{"formula": "In2S2Se", "case": "antimony replacing selenium in a sheet, dopant: Sb, 11.1%", "xc": "PBEsol+D3", "vacuum work function [eV]": 5.89}
{"formula": "AlAu2Ti", "case": "thin (110)-oriented layer, ≈9 Å thick, Al → Tl substitution at the outermost Al sites", "xc": "TASK", "vacuum work function [eV]": 3.89}
{"formula": "WTa4C5", "sg": "C2/m, no. 12", "case": "(100) surface plane, film thickness 9.0 Å", "xc": "hybrid DFT (HSE06)", "vacuum work function [eV]": 4.12}
{"formula": "Ta2CS2", "case": "sheet", "xc": "N12", "vacuum work function [eV]": 5.22}
{"formula": "BiGaO4", "sg": "Cmmm, no. 65", "case": "(100) surface plane, film thickness 9.9 Å", "xc": "PBEsol+D3", "vacuum work function [eV]": 7.04}
{"formula": "CoPdSn2", "sg": "P-3m1", "case": "(10-10) surface, 13.6 Å film", "xc": "DFT (PBEsol)", "vacuum work function [eV]": 4.27}
{"formula": "GaRh3", "sg": "Pmmn, no. 59", "case": "(100) surface plane, film thickness 4.4 Å", "xc": "hybrid DFT (HSE06)", "vacuum work function [eV]": 4.74}
{"formula": "ZnAu4LaMg2", "sg": "R-3m, no. 166", "case": "(11-20) surface plane, film thickness 9.0 Å", "xc": "r²SCAN+D3(BJ)-ATM", "vacuum work function [eV]": 3.79}